{"formula": "bilayer of α-In2Se3-type In2Te3 (fourfold side down) midway between AbBcA BaAcB and AbBcA CbBaC stacking", "case": "stacking sequence read from the bottom up, capital letters denote anions", "xc": "DFT (LDA)", "remark": "not checked against measurements; rough, as the gap is nearly or fully closed; a layer's own planes slip at some shifts, so it may keep its form only by symmetry", "energy relative to AbBcA BaAcB stacking [meV per unit cell]": 28.32, "interlayer spacing between the facing atomic planes [Å]": 3.156, "electrostatic potential step (vacuum above minus below) [mV]": -1458.4}